Sr5Cu12HgSi6Se24 in C2 | r2SCANh | volume 23.7 Å³/atom
Ge3Se5F2 in No. 4 | HSE06+D3 | theoretical least direct gap 2.38 eV | theoretical band gap with spin-orbit coupling 2.23 eV | density 4.52 g/cm³ | energy above competing phases 19 meV/atom
cesium osmium oxide (CsOsO4) in No. 60 | r2SCAN+rVV10 | volume 20.8 Å³/atom
MgZnInIrTeO8 in No. 4, (100) facet | DFT (r2SCAN) | surface energy 0.47 J/m2
VRh3 in Pm-3m | DFT (r2SCAN) | mean energy of a set of vacancies 2.52 eV
LiNiAl2 in Fm-3m | DFT (r2SCAN) | volume 12.4 Å³/atom
Pd4Cd3Al in P4/mmm | DFT (r2SCAN) | density 10.06 g/cm³ | energy above competing phases 49 meV/atom | cohesive energy 3.44 eV/atom | states at Fermi level 0.39 per eV per atom
ScSbO4 in Pnc2 | r2SCAN+rVV10 | electrons' distance to the next band at their edge 2.37 eV | holes' least distance to the next band, among the states near their edge 0.00 eV | hole mass in the lightest direction 2.26 mₑ | hole mass in the heaviest direction 15.15 mₑ | distance from the holes' edge to the other spin's 0.00 eV | holes' distance to the next band at their edge 0.23 eV
CaMgSi in P4/nmm | DFT (r2SCAN) | formation energy -0.48 eV/atom
Ta13Sn2C12 in P-3m1 | DFT (r2SCAN) | theoretical band gap 0.00 eV
MgNi26Pd2In8Ga3N8 in No. 6 | DFT (r2SCAN) | formation energy -0.16 eV/atom
barium indium oxide (Ba6In2O9) in No. 87 | DFT (r2SCAN) | electrons' distance to the next band at their edge 1.24 eV | holes' least distance to the next band, among the states near their edge 0.00 eV | hole mass in the lightest direction 3.18 mₑ | hole mass in the heaviest direction 3.27 mₑ | distance from the holes' edge to the other spin's 0.00 eV | holes' distance to the next band at their edge 0.00 eV
Be2SiS2Br4 in Fdd2, Al on Si's site | the study of a defect (r2SCAN+rVV10, along one configuration coordinate) | defect's Huang-Rhys factor 19.7 | room-temperature width of the acceptor's emission band 0.54 eV
silver iron gallium selenide (Ag5Fe4Ga3Se12) in No. 82 | DFT (r2SCAN) | volume 24.3 Å³/atom
MnNi3Al4 intermetallic in No. 123, (110) facet | DFT (r2SCAN) | surface energy 1.74 J/m2
BaTiO3 in Pnma | DFT (r2SCAN) | net magnetic moment 0.00 μB/atom